According to HSE06 hybrid DFT, ZrBaKSbO6 (P4/nmm, No. 129) has a calculated band gap of 5.0 eV.
At the r2SCAN meta-GGA level, Na4Li2(O2)(SO4)2 (I4/mmm) shows a shear modulus of 25 GPa and a Young's modulus of 65 GPa.
At the r2SCAN meta-GGA level, Zn5Sn3P6Te2 (I-43m) shows a magnetic moment of 0.0 μB/atom.
At the r2SCAN meta-GGA level, Cu3La2Sr10O6N6 (Immm, No. 71) shows a shear modulus of 48 GPa and a Young's modulus of 121 GPa.
According to r²SCAN+rVV10, the (10-11) surface of CsZrTe2 (R-3m) has a work function of 2.4 eV.
At the the study of a defect (r²SCAN, against HSE06's band edges) level, a vacant copper site (Va_Cu) in Cu6Mg6Sr6Ba3As4P8 (C2/m, No. 12) shows a defect's formation energy in mid-gap, under the growth that favours it of -0.17 eV.
According to r2SCAN meta-GGA, W3Hf2RbN6 (P-6m2, No. 187) has a formation energy of -0.7 eV/atom.
According to r2SCAN meta-GGA, SnLa2F8 (R-3m, No. 166) has a bulk modulus of 107 GPa.
According to r²SCAN+rVV10, Nb4HoSe8 (P63/mmc, No. 194) has a shear modulus of 43 GPa and a Young's modulus of 107 GPa.
At the r²SCAN+U+rVV10 level, titanyl nitrate (TiO(NO3)2) (C2/c, No. 15) shows a magnetic moment of 0.0 μB/atom.
At the r2SCAN meta-GGA level, ThCeLa2N4 (P2/m, No. 10) shows a bulk modulus of 139 GPa.
According to r2SCAN meta-GGA, V3Pb3SrTlO12 (P-1, No. 2) has a formation energy of -2.2 eV/atom.
According to r2SCAN meta-GGA, OsSbP (Pmn21, No. 31) has a cohesive energy of 4.92 eV/atom.
According to HSE06 hybrid DFT, InCsO2 (R-3m, No. 166) has a calculated least direct gap of 3.60 eV and a calculated band gap with spin-orbit coupling of 3.59 eV.
At the r2SCAN meta-GGA level, a (010) slab of WGdN3 (Pna21, No. 33) shows a surface energy of 1.5 J/m2.
According to LDA against the same mixture relaxed again, Ni2CsTe3 (R-3m, No. 166) (compare: mixture) has an energy in LDA above the mixture of its competing phases of 58 meV per atom.